Relaxed structures from a DFT study of Be on C's site next to Be on C's site in C (Fd-3m)

They can include metastable forms and reference structures, such as a clean host or a free molecule. Learned potentials proposed many of the starting structures, and made any amorphous part.

A periodic cell (Be2C254, charge -2), relaxed in HSE06:
256
Lattice="-7.0907 7.0907 7.0907 7.0907 -7.0907 7.0907 7.0907 7.0907 -7.0907" pbc="T T T"
C 7.086 7.071 -7.071
C 6.205 6.191 -6.191
C 7.087 5.313 -5.311
C 5.317 7.089 -5.315
C 6.204 4.428 -4.427
C 4.432 6.205 -4.43
C 7.969 6.209 -4.428
C 3.544 3.544 -3.545
C 7.089 3.544 -3.543
C 5.317 5.317 -3.543
C 3.547 7.093 -3.543
C 6.203 2.659 -2.659
C 9.75 2.661 -2.657
C 4.43 4.431 -2.658
C 7.973 4.434 -2.658
C 2.663 6.209 -2.661
C 6.202 6.205 -2.658
C 4.432 7.978 -2.658
C 2.659 9.748 -2.658
C 3.544 1.772 -1.773
C 7.089 1.774 -1.773
C 5.317 3.544 -1.774
C 8.861 3.546 -1.772
C 3.544 5.318 -1.772
C 7.088 5.318 -1.773
C 1.772 7.09 -1.772
C 5.317 7.091 -1.771
C 3.546 8.863 -1.771
C 1.772 10.634 -1.773
C 10.614 1.762 -1.742
C 6.204 0.891 -0.89
C 9.73 0.89 -0.866
C 0.89 2.633 -0.882
C 4.43 2.659 -0.887
C 7.973 2.66 -0.884
C 11.491 2.67 -0.865
C 2.653 4.428 -0.89
C 6.202 4.429 -0.889
C 9.742 4.435 -0.883
C 4.431 6.204 -0.885
C 2.658 7.977 -0.885
C 0.889 13.288 -0.883
C 3.547 0.002 -0.001
C 7.087 0.007 -0.004
C 10.632 -0.003 0.008
C 1.782 1.771 0.01
C 5.316 1.775 0
C 8.85 1.772 0.013
C 12.406 1.771 0
C 3.544 3.546 0.001
C 7.088 3.545 0
C 10.616 3.542 0.02
C 1.77 5.316 -0.001
C 5.32 5.313 -0.005
C 8.86 5.319 0.001
C 0 7.09 0.001
C 3.549 7.095 0.005
C 1.767 8.866 -0.005
C -0.001 10.634 0
C 1.773 12.406 0.001
C 2.658 -0.884 0.886
C 6.205 -0.873 0.874
C 9.749 -0.887 0.889
C 0.886 0.882 0.892
C 4.432 0.888 0.887
C 7.969 0.889 0.891
C 11.521 0.886 0.889
C 2.663 2.657 0.892
C 6.202 2.66 0.887
C 9.736 2.66 0.9
C 0.882 4.428 0.882
C 4.431 4.433 0.886
C 7.975 4.429 0.888
C -0.889 6.209 0.892
C 2.66 6.206 0.888
C 6.205 6.194 0.877
C 0.887 7.977 0.886
C 4.438 7.984 0.894
C -0.886 9.748 0.887
C 2.648 9.751 0.877
C 0.884 11.521 0.888
C 3.541 -1.765 1.77
C 7.086 -1.753 1.753
C 10.638 -1.774 1.775
C 1.771 0.002 1.775
C 5.317 0.003 1.771
C 8.861 0.002 1.775
C -0.002 1.772 1.773
C 3.547 1.775 1.776
C 7.086 1.773 1.777
C 10.633 1.772 1.776
C -1.774 3.544 1.773
C 1.772 3.545 1.772
C 5.317 3.547 1.774
C 8.858 3.542 1.78
C 0 5.318 1.772
C 3.549 5.323 1.777
C 7.095 5.313 1.772
C -1.771 7.093 1.776
C 1.777 7.095 1.777
C 5.343 7.087 1.769
C 0.001 8.863 1.774
C 3.541 8.889 1.769
C -1.773 10.632 1.777
C 1.767 10.64 1.772
C 2.639 -2.639 2.663
C 4.43 -0.884 2.659
C 7.977 -0.881 2.655
C -0.889 0.887 2.66
C 2.659 0.888 2.66
C 6.202 0.887 2.66
C 9.749 0.887 2.661
C -2.659 2.657 2.66
C 0.885 2.659 2.658
C 4.432 2.66 2.661
C 7.973 2.659 2.664
C -0.887 4.431 2.658
C 2.658 4.433 2.659
C 6.204 4.432 2.66
C 9.754 4.425 2.662
C -2.658 6.205 2.66
C 0.887 6.204 2.659
C 4.438 6.211 2.667
C -0.886 7.978 2.661
C 2.666 7.984 2.667
C -2.659 9.748 2.66
C 0.886 9.75 2.66
Be 5.188 8.734 3.416
C 3.524 -3.515 3.535
C 1.759 -1.76 3.545
C 5.316 -1.773 3.544
C 8.873 -1.763 3.544
C -0.005 0.004 3.546
C 3.543 0.003 3.545
C 7.089 0 3.545
C -1.773 1.773 3.546
C 1.771 1.775 3.545
C 5.318 1.773 3.546
C 8.862 1.772 3.548
C -3.542 3.541 3.546
C -0.002 3.544 3.545
C 3.546 3.547 3.545
C 7.089 3.545 3.547
C -1.771 5.317 3.545
C 1.767 5.313 3.548
C 5.321 5.321 3.549
C -3.543 7.089 3.545
C 0.001 7.091 3.545
C -1.773 8.864 3.546
C 1.775 8.866 3.549
C 3.541 7.087 3.571
C 7.981 -2.655 4.406
C 4.401 -2.638 4.443
C 2.646 -0.873 4.433
C 6.201 -0.889 4.429
C 0.882 0.891 4.432
C 4.432 0.887 4.43
C 7.976 0.885 4.432
C -0.887 2.659 4.432
C 2.659 2.66 4.43
C 6.204 2.659 4.432
C -2.655 4.428 4.432
C 0.883 4.429 4.43
C 4.432 4.432 4.432
C 7.978 4.428 4.433
C -4.419 6.191 4.433
C -0.886 6.205 4.43
C 2.648 6.194 4.433
C 6.206 6.205 4.434
C -2.659 7.978 4.43
C 0.886 7.978 4.432
C 4.381 7.927 4.536
Be 6.333 -4.302 4.562
C 8.856 -3.553 5.311
C 3.525 -1.753 5.315
C 7.083 -1.78 5.311
C 1.767 0.007 5.315
C 5.317 0 5.317
C -0.002 1.774 5.318
C 3.549 1.773 5.314
C 7.089 1.772 5.317
C -1.771 3.544 5.318
C 1.772 3.545 5.317
C 5.319 3.545 5.317
C -3.539 5.313 5.315
C -0.001 5.318 5.317
C 3.544 5.313 5.323
C 7.091 5.316 5.319
C -5.299 7.071 5.315
C -1.773 7.095 5.314
C 1.767 7.09 5.323
C 5.307 7.069 5.349
C 5.214 -3.496 5.368
C 6.178 -2.655 6.209
C 0.884 -0.885 6.202
C 4.427 -0.881 6.205
C 7.973 -0.891 6.201
C -0.887 0.887 6.205
C 2.663 0.889 6.198
C 6.204 0.885 6.204
C -2.659 2.659 6.205
C 0.888 2.66 6.202
C 4.436 2.659 6.201
C 7.974 2.657 6.202
C -4.431 4.43 6.202
C -0.886 4.434 6.201
C 2.66 4.429 6.203
C 6.204 4.428 6.207
C -2.657 6.209 6.198
C 0.884 6.206 6.203
C 4.435 6.185 6.225
C 6.215 7.947 6.226
C -4.427 7.973 6.205
C 7.083 -3.553 7.084
C 5.316 -1.763 7.101
C 0.004 -0.001 7.086
C 3.546 0.002 7.09
C -1.77 1.776 7.094
C 1.785 1.772 7.078
C 5.319 1.772 7.09
C -3.547 3.55 7.086
C 0 3.546 7.089
C 3.552 3.542 7.086
C -1.774 5.331 7.078
C 1.773 5.319 7.088
C 5.316 5.305 7.104
C 6.201 -4.435 7.975
C 4.427 -2.658 7.982
C 2.661 -0.887 7.977
C 0.906 0.89 7.958
C 4.433 0.887 7.978
C -0.885 2.661 7.978
C 2.671 2.66 7.964
C 0.889 4.435 7.97
C 4.434 4.425 7.982
C -2.656 4.451 7.958
C 0.03 1.762 8.842
C 1.792 3.542 8.844
C -1.784 3.576 8.842
C 3.546 -1.774 8.866
C 1.779 -0.003 8.86
C 3.548 1.772 8.862
C -0.783 0.837 9.7
C 2.66 0.886 9.749
C 0.907 2.67 9.72
C -2.709 2.763 9.7
C 2.663 4.432 9.746
C -0.876 4.453 9.72
C 0.906 -0.906 9.754
C 0.049 3.595 10.533
C 1.785 -1.786 10.635
C 0.03 -0.021 10.626
C 1.771 1.771 10.635
C 0.907 0.856 11.533
C 2.656 2.656 11.52
C 0.049 1.669 12.459

A periodic cell (Be2C254, net moment 2 μB), relaxed in DD-r2SCAN (17.3% exact exchange):
256
Lattice="-7.0916 7.0916 7.0916 7.0916 -7.0916 7.0916 7.0916 7.0916 -7.0916" pbc="T T T"
C 5.317 7.088 -5.315
C 7.901 6.161 -4.387
C 6.181 7.983 -4.397
C 4.425 9.751 -4.425
C 8.849 5.33 -3.557
C 5.314 5.316 -3.543
C 3.542 7.091 -3.543
C 7.073 7.093 -3.53
C 5.298 8.863 -3.523
C 9.749 2.662 -2.661
C 4.43 4.431 -2.658
C 7.974 4.429 -2.656
C 6.192 6.202 -2.643
C 4.42 7.979 -2.646
C 7.093 1.773 -1.773
C 10.636 1.773 -1.774
C 5.322 3.547 -1.774
C 8.863 3.546 -1.773
C 3.546 5.322 -1.772
C 7.089 5.319 -1.769
C 1.77 7.091 -1.772
C 5.31 7.093 -1.763
C 3.538 8.862 -1.767
C 6.208 0.887 -0.887
C 9.75 0.887 -0.886
C 0.91 2.671 -0.897
C 4.44 2.663 -0.89
C 7.978 2.659 -0.886
C 2.665 4.438 -0.886
C 6.206 4.433 -0.884
C 0.885 6.205 -0.886
C 4.43 6.207 -0.881
C 2.655 7.978 -0.882
C 6.203 7.979 -0.882
C 4.43 9.749 -0.883
C 2.662 11.508 -0.898
C 7.092 0.002 0.001
C 10.635 -0.002 0.001
C 1.898 1.805 -0.032
C 5.323 1.775 -0.002
C 8.864 1.773 0
C 12.402 1.767 0.006
C 7.093 3.546 0
C 0.004 3.553 0.006
C 3.567 3.565 0.002
C 1.774 5.32 0.001
C 5.323 5.325 0.003
C -0.001 7.091 0
C 3.543 7.092 0.004
C 1.77 8.863 0.001
C 5.317 8.865 0.003
C 3.545 10.634 -0.001
C 1.771 12.395 -0.017
Be 0.477 1.295 0.479
C 6.205 -0.885 0.887
C 9.749 -0.887 0.888
C 4.437 0.889 0.885
C 7.978 0.887 0.887
C 11.521 0.882 0.891
C -0.899 2.671 0.911
C 2.693 2.682 0.882
C 6.208 2.661 0.886
C 9.75 2.659 0.886
C 0.89 4.434 0.891
C 4.444 4.444 0.886
C 7.979 4.433 0.886
C -0.888 6.205 0.886
C 2.658 6.206 0.888
C 6.208 6.209 0.887
C 0.885 7.977 0.887
C 4.431 7.979 0.889
C 2.657 9.75 0.887
C 0.883 11.518 0.885
Be 1.528 0.244 1.53
C 7.09 -1.772 1.774
C 5.317 0.002 1.771
C 8.863 0 1.773
C 3.56 1.791 1.772
C 7.092 1.772 1.772
C 10.635 1.772 1.775
C 1.775 3.547 1.777
C 8.864 3.545 1.772
C 5.327 3.553 1.772
C -0.001 5.32 1.775
C 3.547 5.322 1.774
C 7.094 5.32 1.773
C -1.773 7.091 1.772
C 1.772 7.092 1.773
C 5.318 7.093 1.774
C 0 8.863 1.772
C 3.544 8.865 1.774
C 1.769 10.638 1.771
C -0.019 12.395 1.772
C -0.033 1.805 1.899
C 2.649 -2.651 2.651
C 6.201 -2.657 2.659
C 9.749 -2.66 2.659
C 4.422 -0.878 2.651
C 7.976 -0.886 2.659
C 11.52 -0.888 2.661
C 6.205 0.887 2.659
C 9.749 0.885 2.66
C 2.702 0.962 2.704
C 0.88 2.682 2.695
C 4.447 2.672 2.663
C 7.977 2.656 2.656
C -0.887 4.438 2.667
C 2.66 4.435 2.661
C 6.209 4.434 2.658
C 9.749 4.432 2.659
C 0.887 6.206 2.66
C 4.431 6.206 2.659
C -0.884 7.978 2.656
C 2.657 7.979 2.659
C 0.885 9.75 2.659
C -0.9 11.508 2.663
C 3.54 -3.539 3.542
C 7.09 -3.545 3.546
C 5.311 -1.769 3.542
C 8.863 -1.771 3.544
C 3.533 0.014 3.535
C 7.09 0 3.545
C 5.321 1.774 3.546
C 8.863 1.77 3.545
C 3.547 3.549 3.549
C 7.093 3.54 3.54
C 10.633 3.546 3.547
C -1.774 5.322 3.547
C 1.772 5.322 3.549
C 5.318 5.318 3.543
C 8.864 5.316 3.543
C -3.544 7.091 3.543
C 0.002 7.092 3.545
C 3.543 7.092 3.544
C 7.091 7.09 3.545
C -1.768 8.862 3.54
C 1.772 8.865 3.545
C 5.316 8.865 3.546
C -0.002 10.634 3.546
C 1.771 1.791 3.562
C 0 3.565 3.568
C 6.204 -4.432 4.433
C 4.428 -2.656 4.43
C 7.978 -2.655 4.428
C 2.649 -0.878 4.424
C 6.201 -0.886 4.431
C 9.749 -0.886 4.433
C 0.883 0.889 4.439
C 4.434 0.89 4.436
C 7.976 0.885 4.432
C -0.891 2.663 4.442
C 2.662 2.672 4.449
C 6.206 2.657 4.432
C 9.748 2.654 4.431
C -2.66 4.431 4.432
C 0.885 4.444 4.445
C 4.432 4.433 4.434
C 7.976 4.42 4.421
C -0.883 6.207 4.431
C 2.658 6.206 4.433
C 6.204 6.198 4.427
C -2.648 7.979 4.421
C 0.887 7.979 4.432
C 4.427 7.977 4.428
C -0.885 9.749 4.432
C -4.427 9.751 4.427
C 5.318 -3.546 5.319
C 8.873 -3.535 5.309
C 3.54 -1.769 5.313
C 7.09 -1.773 5.318
C 1.769 0.002 5.319
C 5.317 0 5.319
C -0.003 1.775 5.325
C 3.545 1.774 5.323
C 7.09 1.77 5.319
C -1.776 3.547 5.324
C 5.316 3.541 5.318
C 8.862 3.537 5.312
C 1.771 3.553 5.328
C -3.544 5.316 5.316
C 0.001 5.325 5.325
C 3.542 5.318 5.319
C 7.092 5.297 5.3
C -5.316 7.088 5.318
C -1.765 7.093 5.312
C 1.772 7.093 5.32
C 5.307 7.082 5.309
C -3.525 8.863 5.3
C 4.431 -4.432 6.206
C 2.657 -2.657 6.203
C 6.204 -2.66 6.206
C 0.885 -0.885 6.206
C 4.429 -0.886 6.203
C 2.657 0.887 6.206
C 6.204 0.885 6.206
C 0.884 2.661 6.21
C 4.43 2.657 6.208
C 7.976 2.655 6.204
C -0.886 4.433 6.208
C 2.656 4.434 6.211
C 6.2 4.423 6.202
C -2.645 6.202 6.193
C 0.886 6.209 6.209
C 4.425 6.198 6.206
C 7.972 6.17 6.183
C -4.398 7.983 6.183
C 6.193 7.954 6.194
C 3.544 -3.545 7.092
C 1.772 -1.772 7.091
C 5.316 -1.773 7.092
C 0 0.002 7.094
C 3.544 0 7.091
C 1.77 1.772 7.094
C 5.317 1.77 7.092
C -0.001 3.546 7.095
C 3.538 3.54 7.094
C 7.088 3.54 7.09
C -1.771 5.319 7.091
C 1.771 5.32 7.095
C 5.298 5.297 7.094
C 7.058 6.966 7.06
C -3.532 7.093 7.074
C -4.389 6.161 7.903
C 4.427 -2.655 7.98
C 2.657 -0.886 7.978
C 0.885 0.887 7.979
C 4.431 0.885 7.978
C -0.888 2.659 7.98
C 2.655 2.656 7.979
C 6.203 2.655 7.978
C -2.657 4.429 7.975
C 0.884 4.433 7.98
C 4.42 4.42 7.978
C 6.181 6.17 7.973
C 5.307 -3.535 8.875
C 3.543 -1.771 8.864
C 1.772 0 8.865
C -0.001 1.773 8.866
C 3.543 1.77 8.864
C -1.774 3.546 8.865
C 1.77 3.545 8.866
C 5.31 3.537 8.864
C -3.558 5.33 8.851
C 3.542 5.316 8.866
C 4.43 2.654 9.75
C 0.887 -0.887 9.75
C 4.431 -0.886 9.75
C -0.888 0.887 9.752
C 2.658 0.885 9.75
C -2.663 2.662 9.751
C 0.885 2.659 9.752
C 1.774 1.772 10.636
C 3.546 3.546 10.635
C 2.66 -0.888 11.522
C 0.89 0.882 11.523
C 0.004 1.767 12.404

A periodic cell (Be2C254, charge -1, net moment 1 μB), relaxed in DD-r2SCAN (17.3% exact exchange):
256
Lattice="-7.0916 7.0916 7.0916 7.0916 -7.0916 7.0916 7.0916 7.0916 -7.0916" pbc="T T T"
C 7.091 5.32 -5.319
C 5.318 7.092 -5.319
C 6.205 4.432 -4.433
C 4.433 6.206 -4.433
C 7.09 3.545 -3.545
C 5.318 5.317 -3.547
C 3.548 7.094 -3.546
C 4.431 4.428 -2.664
C 7.971 4.433 -2.654
C 2.664 6.208 -2.662
C 6.203 6.205 -2.661
C 4.433 7.978 -2.66
C 2.659 9.751 -2.659
C 9.73 2.671 -2.628
C 3.542 1.772 -1.774
C 7.088 1.772 -1.771
C 10.624 1.779 -1.761
C 1.775 3.548 -1.771
C 5.317 3.54 -1.777
C 8.845 3.543 -1.751
C 3.547 5.312 -1.78
C 7.088 5.317 -1.774
C 5.318 7.089 -1.777
C 3.545 8.863 -1.774
C 2.655 0.887 -0.887
C 6.203 0.887 -0.886
C 9.739 0.886 -0.871
C 0.89 2.661 -0.878
C 4.43 2.657 -0.888
C 7.966 2.66 -0.874
C 2.66 4.429 -0.888
C 6.201 4.424 -0.892
C 0.886 6.208 -0.885
C 4.43 6.19 -0.901
C 7.978 6.204 -0.889
C 2.658 7.972 -0.893
C 6.205 7.976 -0.889
C 3.544 0 -0.001
C 7.091 0.002 0.001
C 10.636 0 0.004
C 1.774 1.775 0.003
C 5.316 1.772 0
C 8.857 1.774 0.009
C 3.545 3.543 0
C 7.084 3.542 0.005
C 0 3.551 0.007
C 1.771 5.315 -0.001
C 5.319 5.303 -0.014
C 3.548 7.069 -0.022
C 7.093 7.086 -0.007
C 1.76 8.859 -0.012
C 5.32 8.86 -0.001
C 3.55 10.63 0
C 2.66 -0.889 0.889
C 6.21 -0.882 0.887
C 9.752 -0.886 0.889
C 13.296 -0.885 0.885
C 0.885 0.887 0.885
C 4.431 0.885 0.887
C 7.976 0.888 0.891
C 11.523 0.888 0.888
C -0.888 2.661 0.889
C 2.66 2.657 0.888
C 6.201 2.658 0.89
C 9.749 2.661 0.891
C 0.884 4.431 0.89
C 4.431 4.427 0.883
C 7.976 4.429 0.888
C -0.89 6.211 0.895
C 2.655 6.196 0.882
C 6.202 6.181 0.864
C 4.423 7.941 0.861
C 0.88 7.973 0.886
C 2.648 9.726 0.874
C -0.887 9.752 0.887
C 0.888 11.522 0.888
C 5.329 7.062 1.739
C 3.501 8.745 1.721
C 3.55 -1.772 1.78
C 7.111 -1.754 1.777
C 10.638 -1.773 1.773
C 1.771 0 1.773
C 5.319 0.001 1.774
C 8.869 0.006 1.775
C -0.002 1.773 1.773
C 3.545 1.772 1.774
C 7.089 1.773 1.776
C 10.638 1.775 1.775
C -1.776 3.546 1.776
C 1.772 3.544 1.774
C 5.316 3.543 1.773
C 8.864 3.545 1.775
C -0.007 5.314 1.777
C 3.544 5.313 1.77
C 7.091 5.312 1.768
C -1.774 7.096 1.779
C 1.753 7.07 1.776
C -0.001 8.864 1.774
C -1.773 10.637 1.774
C 1.772 10.632 1.779
Be 4.127 10.033 2.378
C 2.638 7.947 2.648
C 6.228 7.917 2.575
C 9.752 -2.658 2.659
C 2.648 -2.647 2.685
C 6.237 -2.639 2.657
C 0.88 -0.881 2.662
C 4.435 -0.886 2.664
C 7.989 -0.875 2.659
C -0.889 0.888 2.659
C 2.659 0.886 2.659
C 6.204 0.887 2.661
C 9.754 0.89 2.66
C -2.66 2.66 2.661
C 0.885 2.658 2.659
C 4.431 2.658 2.659
C 7.977 2.66 2.661
C -0.891 4.429 2.661
C 2.657 4.428 2.658
C 6.204 4.43 2.658
C -2.662 6.207 2.663
C 0.874 6.193 2.659
C 4.433 6.198 2.651
C 7.982 6.197 2.658
C -0.889 7.979 2.662
C 0.887 9.748 2.663
C -2.661 9.751 2.66
C 8.874 -1.763 3.547
C -0.004 0.003 3.545
C 3.545 0.001 3.548
C 7.093 0.003 3.547
C -1.774 1.774 3.546
C 1.772 1.772 3.545
C 5.318 1.773 3.546
C 8.864 1.774 3.547
C -3.546 3.545 3.547
C -0.003 3.543 3.546
C 3.546 3.544 3.544
C 7.09 3.546 3.546
C -1.776 5.319 3.548
C 1.765 5.31 3.545
C 5.316 5.318 3.542
C 8.865 5.316 3.544
C -0.003 7.09 3.547
C 3.532 7.08 3.54
C 7.084 7.092 3.522
C -1.775 8.865 3.546
C 1.774 8.863 3.548
C 7.106 -3.521 3.559
C 1.76 -1.76 3.552
C 5.32 -1.772 3.551
C 3.501 -3.494 3.666
C 9.748 -4.433 4.432
C 7.992 -2.644 4.434
C 2.658 -0.879 4.439
C 6.205 -0.883 4.435
C 0.885 0.887 4.431
C 4.433 0.888 4.433
C 7.977 0.888 4.432
C -0.887 2.658 4.432
C 2.662 2.659 4.429
C 6.203 2.66 4.431
C -2.661 4.432 4.434
C 0.884 4.428 4.431
C 4.432 4.431 4.431
C 7.976 4.434 4.432
C -0.889 6.205 4.433
C 2.647 6.19 4.433
C 6.199 6.211 4.422
C -2.662 7.979 4.432
C 0.885 7.978 4.433
C -0.889 9.749 4.432
C 6.229 -4.346 4.493
C 4.424 -2.633 4.47
C 4.344 7.919 4.491
C 7.084 -5.294 5.319
C 5.33 -3.511 5.349
C 3.548 -1.751 5.342
C 7.093 -1.765 5.324
C 1.772 0.003 5.319
C 5.318 0.004 5.322
C 8.864 0 5.316
C 0.001 1.772 5.316
C 3.548 1.774 5.317
C 7.087 1.774 5.316
C -1.773 3.545 5.319
C 1.777 3.544 5.313
C 5.318 3.547 5.318
C 8.862 3.546 5.319
C -3.548 5.32 5.319
C 0 5.318 5.317
C 3.544 5.315 5.319
C 7.087 5.324 5.315
C -1.775 7.093 5.317
C 1.77 7.09 5.32
C 5.307 7.099 5.311
C 6.199 -6.195 6.199
C 4.433 -4.424 6.212
C 2.655 -2.655 6.215
C 6.202 -2.637 6.23
C 4.43 -0.872 6.22
C 2.664 0.889 6.203
C 6.203 0.888 6.206
C -2.657 2.655 6.206
C 0.898 2.66 6.194
C 4.433 2.66 6.205
C 7.971 2.657 6.2
C -4.432 4.43 6.208
C -0.882 4.432 6.201
C 2.66 4.43 6.205
C 6.204 4.434 6.204
C -2.659 6.209 6.202
C 0.885 6.205 6.206
C 4.429 6.199 6.211
C 7.087 -7.088 7.087
C 5.316 -5.315 7.092
C 3.544 -3.543 7.098
C 1.771 -1.772 7.096
C 5.319 -1.759 7.107
C 3.547 0.008 7.098
C 7.088 0.001 7.094
C 1.782 1.772 7.083
C 5.318 1.775 7.093
C 0.019 3.542 7.074
C 3.546 3.546 7.092
C 7.091 3.546 7.091
C -5.319 5.318 7.093
C -1.768 5.327 7.084
C 1.776 5.32 7.091
C 5.318 5.318 7.093
C 4.431 -2.656 7.984
C 2.66 -0.885 7.981
C 0.9 0.885 7.964
C 4.431 0.891 7.983
C -0.855 2.662 7.959
C 2.66 2.66 7.978
C -2.639 4.436 7.974
C 0.893 4.435 7.976
C 4.432 4.432 7.979
C 0.014 1.761 8.841
C -1.654 3.582 8.829
C 3.545 -1.772 8.868
C 1.775 -0.002 8.862
C 3.545 1.775 8.867
C 1.773 3.546 8.865
C 2.659 -2.661 9.753
C 2.656 0.887 9.752
C 0.882 2.659 9.752
Be -1.772 1.875 10.536
C 3.542 0.001 10.638
C 1.767 1.775 10.636
C 3.545 3.544 10.636
C 2.655 -0.885 11.524
C 0.87 0.896 11.515
C 1.763 0.005 12.406
C 0.882 -0.884 13.294
